r2SCAN+SOC gives Lu substituting for Sc in ScCuGa2 (P4/mmm) (1 in 8) a substitution energy E_sub of 0.25 eV.
MACE-MPA-0 (machine-learned potential) gives the Se_O defect (site 5 of 5) in y-Y2Si2O7 (1 of 28 replaced) a substitution energy E_sub of 4.89 eV.
PET-OMAD-S (machine-learned potential) predicts that Bi substituting for Ge (site 3 of 6) in SnSi3CGe3 (Pm) (1 in 12) has a substitution energy E_sub of 1.31 eV.
DFT-r2SCAN gives the Pb_Mo defect in Mo3Ni (Pm-3n) (1 of 24 replaced) a substitution energy E_sub of 2.08 eV.
DFT-HSE06 predicts that the Cd_In defect in InAl5As6 (C2) (1 of 4 replaced) (remark: doubtful: it includes the strain energy of another functional's geometry) has a substitution energy E_sub of 1.45 eV.
DFT-r2SCAN predicts that the Hf_Y defect in MgYRh (P31m) (1 of 9 replaced) has a substitution energy E_sub of 0.59 eV.
DFT-r2SCAN gives the Pd_Si defect in TaSi2 (P3212) (1 of 18 replaced) a substitution energy E_sub of 0.87 eV.
PET-OMat-S (machine-learned potential) gives the Nb_Ta defect in Ta2Pt9Al (P4/mmm) (1 of 4 replaced) a substitution energy E_sub of 0.29 eV.
DFT (LDA) gives the Sn_Sb defect in NaHgPbSb (F-43m) (1 of 8 replaced) (remark: doubtful: it includes the strain energy of another functional's geometry) a substitution energy E_sub of 0.17 eV.
DFT-r2SCAN predicts that the Si_P defect (next to 4 Ga) in Ga4Al2N3P3 (P2) (1 of 6 replaced) has a substitution energy E_sub of 2.27 eV.
DFT-PBEsol predicts that Pb substituting for Ti in TiSi2 (P3212) (1 in 9) has a substitution energy E_sub of 5.01 eV.
DFT-r2SCAN predicts that Cd substituting for Pd (next to 8 Pd and 4 Ta) in TaPd6Bi (P4/mmm) (1 in 24) has a substitution energy E_sub of 1.16 eV.
r2SCAN+rVV10 gives the Mn_Co defect (next to 5 Si and 3 V) in VCo2Si3 (R3m) (1 of 8 replaced) a substitution energy E_sub of 1.55 eV.
PET-OMAD-S (machine-learned potential) predicts that the Zn_Ga defect in AgCd2GaS2Se2 (Pm) (1 of 4 replaced) has a substitution energy E_sub of -0.10 eV.
DFT-HSE06 gives the Hg_Ga defect (site 1 of 3) in In4Ga3AlSb8 (Pm) (1 of 6 replaced) (remark: doubtful: it includes the strain energy of another functional's geometry) a substitution energy E_sub of 0.89 eV.
r2SCAN+SOC predicts that Zn substituting for Ga in LaRhPdGa2 (I-4m2) (1 in 10) (remark: doubtful: it includes the strain energy of another functional's geometry) has a substitution energy E_sub of 0.62 eV.
r2SCAN+rVV10 predicts that the Ta_Hf defect in Hf2NbC3 (P-3m1) (1 of 8 replaced) (remark: doubtful: it includes the strain energy of another functional's geometry) has a substitution energy E_sub of 0.74 eV.
DFT-PBEsol gives the Pt_Ru defect in Ta2Ru (P-3m1) (1 of 12 replaced) a substitution energy E_sub of 0.26 eV.
SevenNet-l3i5 (machine-learned potential) predicts that the Cd_Fe defect in MnFe2ZnN (P4/mmm) (1 of 12 replaced) has a substitution energy E_sub of 2.01 eV.
DFT-PBEsol predicts that the P_O defect (site 3 of 5) in MgCrO4 (C2/m) (1 of 32 replaced) has a substitution energy E_sub of 4.61 eV.
DFT-PBEsol predicts that Si substituting for Ge in MgAg2GeS4 (Pmn21) (1 in 4) has a substitution energy E_sub of -0.97 eV.
rev-vdW-DF2 gives Sn substituting for Ga in TiRhPdGa (I-4m2) (1 in 8) (remark: doubtful: it includes the strain energy of another functional's geometry) a substitution energy E_sub of 1.29 eV.
DFT-r2SCAN predicts that Sc substituting for Ti in L12 TiIr3 (Pm-3m) (1 in 8) has a substitution energy E_sub of 0.48 eV.
DFT-PBEsol gives the Al_Hg defect (site 1 of 2) in CuHg2BS4 (I-4) (1 of 8 replaced) a substitution energy E_sub of -1.20 eV.
DFT-HSE06 gives Te substituting for S (site 2 of 4) in Mg2Cd3S4Se (Imm2) (1 in 20) a substitution energy E_sub of 0.64 eV.
DFT-HSE06 predicts that the Se_Ga defect in InGaZnO4 (R3m) (1 of 4 replaced) (remark: doubtful: it includes the strain energy of another functional's geometry) has a substitution energy E_sub of 6.26 eV.
r2SCAN+D3(BJ) gives S substituting for O (site 1 of 3) in LiBa5Nb4O15 (R-3m) (1 in 15) a substitution energy E_sub of 3.66 eV.
r2SCAN+SOC gives the Pb_Bi defect in BaPd4BiP2 (P4/mmm) (1 of 4 replaced) (remark: doubtful: it includes the strain energy of another functional's geometry) a substitution energy E_sub of -0.18 eV.
AM05 gives the Re_Al defect in cubic TiAl3 (1 of 24 replaced) (remark: doubtful: it includes the strain energy of another functional's geometry) a substitution energy E_sub of -0.32 eV.
PBEsol+D3(BJ) gives the P_Zn defect in orthorhombic perovskite ZnGeO3 (1 of 8 replaced) (remark: doubtful: it includes the strain energy of another functional's geometry) a substitution energy E_sub of 2.99 eV.
rMS-RPBEl predicts that the Al_Hg defect (next to 4 Te) in Hg2Zn5Se2Te5 (P1) (1 of 4 replaced) (remark: doubtful: it includes the strain energy of another functional's geometry) has a substitution energy E_sub of 0.25 eV.
PET-OMAD-S (machine-learned potential) gives the Hf_Zr defect in ZrNi2Si2 (I4/mmm) (1 of 5 replaced) a substitution energy E_sub of 0.31 eV.